Crystal & Case & Theory & Remark & Thermochemical onset at 0 K [eV] \\
\hline
gas-phase ion-pair formation e⁻ + AsH2Ph → AsH2⁻ + Ph⁺ + e⁻ & - & PBE0-D3(BJ)//ωB97X-D3(BJ) & not checked against measurements & 10.13 \\
the gas-phase dissociative ionization e⁻ + CFBrI → CFI⁺ + Br + 2 e⁻ & - & r²SCAN-D4//ωB97X-D3(BJ) & not checked against measurements & 11.40 \\
O⁻ + RuOI$_2$⁺ ion-pair channel of gas-phase RuO$_2$I$_2$ under electron impact & - & CCSD(T)//ωB97X-D3(BJ) & not checked against measurements; some of this molecule's thresholds have a large triples correction & 11.65 \\
gas-phase dissociative ionization e⁻ + InMe2 → InMe + CH3⁺ + 2 e⁻ & - & ωB97M-V//ωB97X-D3(BJ) & not checked against measurements & 10.85 \\
the gas-phase dissociative electron attachment e⁻ + PH(SiH3) → P(SiH3)⁻ + H & - & PBE0-D3(BJ)//ωB97X-D3(BJ) & not checked against measurements & 1.57 \\
gas-phase dissociative electron attachment e⁻ + ZnEt(CF3) → ZnEt⁻ + CF3 & - & PBE0-D3(BJ)//ωB97X-D3(BJ) & not checked against measurements & 2.26 \\
the gas-phase ion-pair formation e⁻ + SiMe2(NC4H8) → SiMe(NC4H8)⁺ + CH3⁻ + e⁻ & ligand: pyrrolidino & ωB97M-V//ωB97X-D3(BJ) & not checked against measurements & 9.37 \\
the gas-phase dissociative ionization e⁻ + CClBr2I → CBr2I + Cl⁺ + 2 e⁻ & - & r²SCAN-D4//ωB97X-D3(BJ) & - & 15.71 \\